Crystal  System  Theory  Mean Mg charge state from Bader partitioning, positive for electron loss [e]  Mean Hf charge state from Bader partitioning, positive for electron loss [e]  Mean O charge state from Bader partitioning, positive for electron loss [e]
magnesium-doped HfO$_2$ in the polar Pca2_1 phase, Mg on 3.12% of cation sites with compensating V_O on 1.56% of O sites  -1% biaxial strain relative to the polar phase's (111) plane, lowest-energy orientation for this phase, one Hf$_{31}$MgO$_{63}$ SQS cell  r2SCAN+rVV10  1.77  2.73  -1.37